DFT results

compound & symmetry & case & functional & remark & result \\
\hline
C8H6N2O2S4 & P-1 & P = 1 GPa & HISS & - & calculated lowest direct bandgap 2.191 eV; hole conductivity effective mass (directional harmonic mean) 0.713 m_e \\
Ga4GeSe3 & P2/c & - & SevenNet-0 (machine-learned potential) & - & E_f -0.25 eV atom⁻¹ \\
CoNiAs & P-62m & - & PBEsol & - & average DOS within approximately ±0.2 eV of the Fermi level 0.763 states/eV per atom \\
MgPb2SnTe4 & P2/m & - & HISS & - & calculated E_gap 0.50 eV \\
carbon diselenide (CSe2) & P-3m1 & - & r2SCAN+rVV10 & - & D_calc 5.613 g/cc; average distance from each atom to its closest neighbor 2.250 Å; unit-cell edge length a 3.087 Å; unit-cell parameter c 6.091 Å; shortest distance between carbon and a neighbouring atom 2.250 Å \\
Ni5Li2Sn & I4/mmm & - & SevenNet-0 (machine-learned potential) & doubtful: it relaxed to a cell whose proportions differ from the given one's by over 8% & average volume per atom 11.9 A^3/atom \\
C20H12F2N4O4 & Cc & - & rVV10 & doubtful: the cells may differ in a second way, such as a distortion that only some of them made, so their differences needn't come from the stated change & hole conductivity effective mass (directional harmonic mean) 7.412 m_e \\
barium iron tantalate (Ba2FeTaO6) & P4/mmm & (001) plane strained biaxially by -0.8% & PBEsol+DMFT & not the ground state & calculated E_gap 0.00 eV \\